DFT results

| formula | symmetry | method | density [g/cm³] | energy above competing phases [meV/atom] | cohesive energy [eV/atom] |
|---|---|---|---|---|---|
| Cs2CuAuS2 | #12 | r2SCAN+rVV10 | 5.23 | 20 | 3.48 |